Calculated properties

With PBE, we obtain for P substituting for Ge (next to 4 Si) in SnSi4Ge5 in Cm (1 in 15) (remark: doubtful: it includes the strain energy of another functional's geometry) a substitution energy of 0.51 eV.

With PBE0@PBE, we obtain for the (110) surface of Mg2CdO3 in I4/mmm (8.9 Å film) a calculated band-gap energy of 3.61 eV.

Calculations on an ultrathin sheet of ordered WTe0.75S1.25 with PET-OMAD-S (machine-learned potential) yield an E_form of -0.50 eV/atom.

Calculations on ZrPdSn in F-43m with vdW-DF-cx yield a calculated E_g (direct) of 1.006 eV.